Task: estimate the DD-r²SCAN result for the fluorine-vacancy pair (F_O–Vac_Ga) in beta-Ga₂O₃ (space group C2/m, No. 12) (on the Ga site with 4 O neighbours at a mean 1.84 Å and the O site with 3 Ga neighbours at a mean 1.91 Å, net spin 3 μB at charge +1 and 2 μB at charge 0, in a metastable form at charge 0) (remark: the spin is unsure; such barriers missed their lab check, and real ones can be far lower).
Answer: Marcus capture barrier (electron capture at charge +1) 0.87 eV

Q: What does HISS give for the iron-vacancy pair (Fe_Ga–Vac_N) in GaN (net spin 5 μB at charge +3 and 4 μB at charge +2, in a metastable form at charge +2) (remark: such barriers missed their lab check, and real ones can be far lower)?
A: The Marcus capture barrier (electron capture at charge +3) is 1.70 eV, the classical capture barrier from the configuration-coordinate curves (hole capture at charge +2) is 0.03 eV and the Marcus capture barrier (hole capture at charge +2) is 0.05 eV.